{"compound": "NdThB2CN3(01-12)", "space_group": "R32, #155", "method": "DFT-r2SCAN", "remark": "4f levels left out", "E_vac − E_VBM [eV]": 2.48}
{"compound": "TiRh3Al2(023)", "space_group": "Cmme, #67", "method": "RPBE", "ΔE_ads(CO) at the RPBE level [eV]": -1.40}
{"compound": "KNa2Cu2AgP2", "space_group": "C2/m, #12", "method": "DFT-r2SCAN", "shear modulus μ [GPa]": 22, "Young's modulus of elasticity [GPa]": 56}
{"compound": "orthorhombic strontium hafnate", "space_group": "Pnma, #62", "method": "r²SCAN+rVV10", "E_f [eV per atom]": -3.71, "lab value": "formation enthalpy = -426.26 kcal/mol (298 K)"}